We ran PBEsol on infinite-layer CuSrO2 [P4/mmm] (+2.25% uniaxial strain parallel to [100]) and found that its density of states within about 0.2 eV of the Fermi level is 0.181 states/eV per atom, its mean Fermi velocity is 6.675 10⁵ m/s, its energy relative to the unstrained cell is 3.985 meV/atom and its uniaxial stress, positive in tension is 4.269 GPa. When SnRu3Sc2 [Cmmm] is calculated with r2SCAN, the density of states within about 0.2 eV of the Fermi level is 0.634 states/eV per atom, the Drude plasma energy (mean over directions) is 4.862 eV and the resistivity times mean free path, ρλ (mean over directions) is 11.73 10⁻¹⁶ Ω m². We ran SCAN on PdNbZr2 [P4/mmm] and found that its density of states within about 0.2 eV of the Fermi level is 0.789 states/eV per atom and its mean Fermi velocity is 4.172 10⁵ m/s. When LaHg3Al [I4mm] (-1% biaxial strain in the (001) plane) is calculated with r2SCAN, the density of states within about 0.2 eV of the Fermi level is 0.397 states/eV per atom, the energy relative to the unstrained cell is 1.387 meV/atom and the mean in-plane stress, positive in tension is -0.906 GPa.